Within r²SCAN, a free-standing 2D crystal of monoclinic ordered MoS1.5Se0.5 [C2/m, #12] (1-layer) (remark: doubtful) is found to have an E_vac − E_CBM of 4.03 eV.
orthorhombic ordered AlP0.5As0.5(110) [Pmn2_1, #31] (10.2 Å slab) was studied in r²SCAN, where its E_vac − E_CBM equals 3.71 eV.
monoclinic TlBiSSe(100) [C2/m, #12] (22.6 Å slab) was studied in rev-vdW-DF2, where its E_vac − E_CBM equals 3.72 eV.
Within PBE, trigonal Cd3SSeTe(11-20) [P3m1, #156] (4.3 Å slab) is found to have an E_vac − E_CBM of 3.60 eV.
A sheet of Ge2TeSe was studied in HSE06, where its E_vac − E_CBM equals 3.25 eV.
The (001) surface of epsilon-FeSi [P213] (4.4 Å film) was studied in HSE06 (remark: doubtful), where its E_vac − E_CBM equals 4.01 eV.
Within r²SCAN, a free-standing 2D crystal of ordered MoTe0.5S0.5Se is found to have an E_vac − E_CBM of 3.95 eV.
A free-standing 2D crystal of orthorhombic ordered W0.5Mo0.5S0.5Te1.5 [Pmc2_1, #26] (1-layer) was studied in LDA (remark: doubtful), where its E_vac − E_CBM equals 3.84 eV.